Computed values

With r2SCAN meta-GGA, we obtain for the Tl_Al defect in SrInAlGe2 (P3m1, trigonal) (1 in 9) a DOS within ~0.4 eV of E_F of 0.115 states/eV per atom.

With TM, we obtain for the V_Sb (q = 0) defect in a sheet of GaAl3N3Sb (32-atom cell) (remark: doubtful) a DOS within ~0.4 eV of E_F of 0.152 states/eV per atom.

Calculations on the Ni_Ir (q = 0) defect (8-fold site) in Ir2RhNiAl4 (P4mm, tetragonal) (32-atom cell) with HSE06 hybrid DFT yield a DOS within ~0.4 eV of E_F of 0.258 states/eV per atom.

With r2SCAN meta-GGA, we obtain for In substituting for Sb in Pt2SbSe3 (P-3) (1 in 6) a DOS within ~0.4 eV of E_F of 0.357 states/eV per atom.